First-principles data

When NaTcCl5 (space group C2/c) is calculated with r2SCAN+rVV10, the Vzz at the Na nucleus is -0.90 ×10²¹ V/m², the quadrupole asymmetry parameter for sodium is 0.53, the magnitude of CQ(Na) is 2.25 MHz, the maximum sodium nuclear quadrupole resonance (NQR) frequency is 1.18 MHz, the Vzz at the Tc nucleus is 11.8 ×10²¹ V/m² and the quadrupole asymmetry parameter for technetium is 0.35.
When VS2Br2 (space group P-1) is calculated with r2SCAN+rVV10, the Vzz at the V nucleus is 5.26 ×10²¹ V/m², the quadrupole asymmetry parameter for vanadium is 0.07, the magnitude of CQ(V) is 6.61 MHz and the maximum vanadium nuclear quadrupole resonance (NQR) frequency is 1.42 MHz.